According to r2SCAN, O migration by the interstitial mechanism in IrAl (Pm-3m) (at the highest saddle for diffusion in three dimensions, O next to 2 Al and 1 Ir) (remark: the real crystal is probably full of vacancies, unlike this ideal one) has a Bader charge of O of -1.45 e and a Bader volume of O of 9.2 Å³.

According to r2SCAN, Zr segregated at the Σ5 (210)[001] symmetric tilt grain boundary in fcc Cu (ground-state solute position, one solute per 0.86 nm² of boundary) has a shortest Zr-Cu distance from the solute of 2.60 Å, a Bader charge of the Zr solute of 1.63 e and a Voronoi volume of the Zr solute of 14.9 Å³.

At the harmonic transition-state theory on rev-vdW-DF2 level, the reaction Ru(Me-amd)(CO)2* → Ru(CO)2* + Me-amd* on Ru(10-15) (Me-amd: N,N'-dimethylacetamidinate) (remark: this method missed its lab check on barriers) shows a log10 of the forward rate constant in s⁻¹ (200 °C) of 10.8, a log10 of the forward rate constant in s⁻¹ (300 °C) of 11.2, a log10 of the forward rate constant in s⁻¹ (400 °C) of 11.6 and a log10 of the backward rate constant in s⁻¹ (300 °C, per site at unit coverages) of 8.3.

According to PBEsol, polar orthorhombic (Pca21) HfO2 with Sc on 12.5% of the cation sites and F on 6.25% of the anion sites (stress-free, one quasi-random Hf28Sc4O60F4 cell, uniform polarization reversal through the tetragonal structure) (remark: the same calculation in r2SCAN+rVV10 missed its lab check; the tetragonal structure is distorted; real films switch at far lower fields) has an intrinsic coercive field from the path's steepest slope (forward) of 21.3 MV/cm and an intrinsic coercive field from the path's steepest slope (backward) of 18.1 MV/cm.

According to r2SCAN ΔSCF on r2SCAN+rVV10 geometries, an F atom (bonded to Al of the surface) of reacted CF3 (split into CF2 (on Ni) and F (on Al)) on clean (110)-oriented NiAl surface (1.08 nm⁻² coverage) (remark: not checked against measurements; other products may be lower) has a core-level F 1s binding-energy shift (relative to F bonded to H in gaseous HF, after adding the adsorbate-free surface's work function) of -6.05 eV, an initial-state part of the F 1s shift (relative to F bonded to H in gaseous HF, after adding the adsorbate-free surface's work function) of -1.41 eV and a final-state (screening) part of the F 1s shift (relative to F bonded to H in gaseous HF, after adding the adsorbate-free surface's work function) of -4.64 eV.

At the LDA level, polar orthorhombic (Pca21) ZrO2 with Ca on 3.12% of the cation sites and compensating vacancies on 1.56% of the O sites ((001) film at -1% biaxial strain, one quasi-random Zr31CaO63 cell) (remark: not checked against measurements) shows a mean static permittivity (at fixed strain) of 24.1, a static permittivity normal to the film (at fixed strain) of 26.9, a mean optical permittivity of 5.42, a static permittivity along the long axis a (at fixed strain) of 20.5, a static permittivity along b (at fixed strain) of 25.0 and a static permittivity along the polar axis c (at fixed strain) of 26.9.

At the r2SCAN+rVV10 level, the etch step (*O)2Si(OH)2 + H2O(g) + H2O(g) → (*O)Si(OH)3 + *OH + H2O(g) (H2O breaking the Si-O back bond, with a second H2O as the proton's relay) on amorphous SiO2 with 4.1 OH per nm² (at a site where one Si atom starts bonded to O at 1.60, O at 1.63, O at 1.64, O at 1.64 Å, 1.45 nm² cell) (remark: one patch of a glass that a learned potential made; one site of one small amorphous model; the surface is metastable, as it has a lower form) shows a Si-O distance at the transition state (a bond that the reaction forms) of 1.72 Å, a O-H distance at the transition state (a bond that the reaction forms, shorter of two) of 1.08 Å, a O-H distance at the transition state (a bond that the reaction forms, longer of two) of 1.53 Å, a O-H distance at the transition state (a bond that the reaction breaks, shorter of two) of 1.03 Å, a O-H distance at the transition state (a bond that the reaction breaks, longer of two) of 1.39 Å and a Si-O distance at the transition state (a bond that the reaction breaks) of 1.91 Å.

According to ωB97M-V/C-PCM//B3LYP-D4, the HF-promoted aqueous-phase hydrolysis of the Si-O linkage in the Si(OH)3-OSiH3 cluster representing SiO2 (3 extra explicit H2O, [etchant] = 1 M, associative alternative to the lowest pathway found) (remark: this method missed its lab check) has a Gibbs energy barrier at 25 °C (largest rise from the reactants or any minimum reached first) of 96.5 kJ/mol.

At the PBEsol on r2SCAN+rVV10 geometries level, a rutile (100) TiO2/SiO2 SL (P2/m phase, 5/1 stacking of cation planes, no applied stress, in the undistorted rutile frame) (remark: not checked against measurements) shows a mean Born effective charge of Ti along a of 5.53 e, a mean Born effective charge of Ti along b of 5.62 e, a mean Born effective charge of Ti along c of 7.63 e, a mean Born effective charge of Si along a of 6.11 e, a mean Born effective charge of Si along b of 5.28 e and a mean Born effective charge of Si along c of 4.26 e.

According to rev-vdW-DF2, the reaction cyclo[CH(SiI)CHCHCHCH]* → (Cp)* + SiI* on Si-terminated NiSi2(111) (remark: not checked against measurements) has a reaction energy (each species adsorbed separately) of 0.21 eV.

At the r2SCAN with HSE06 band edges level, interstitial N in HfZrO4 (Cmmm) (remark: a lower state may be missing; a charge may not be stable; such peaks were too low in GaN) shows an emission peak if radiative (electron capture at charge 0) of 1.19 eV.

At the LAK ΔSCF on r2SCAN geometries level, a Zn atom (neighbours O at 1.92, 1.98, 1.99 and 2.06 Å; nearest metal Zn at 2.71 Å) in a-In–Ga–Zn–O with cation ratio In:Ga:Zn = 2:1:1 (defect-free, melt-quenched sample 6) (remark: not checked against measurements; a learned potential made the glass) shows a core-level Zn 2p binding-energy shift (relative to its element's mean in the defect-free film) of -0.01 eV.